Compound, Symmetry, System, Method, Remark, Isotropic ⁶⁹Ga hyperfine coupling a [MHz], Axial ⁶⁹Ga hyperfine coupling b (A∥ = a + 2b) [MHz]
wurtzite GaN, -, "F_N-Mn_Ga associate, charge +2, spin 2, about Cs symmetry, nucleus: Ga with 4 N at 1.93 to 1.95 Å, 3.25 Å from the atom with the most spin, mean of 2 alike", DD-PBE0 on HSE06 geometries, the isotropic part lacks core polarization, 17.3, 1.28
β-Ga2O3, C2/m, "Pb on Ga's site, charge 0, spin 1/2, on the Ga site with 6 O at a mean 2.00 Å, about Cs symmetry, nucleus: Ga with 6 O at 1.92 to 2.08 Å, 6.13 Å from the atom with the most spin, mean of 2 alike", DD-PBE0 on HSE06 geometries, this charge is never the stable one; the isotropic part lacks core polarization, 10.5, 0.19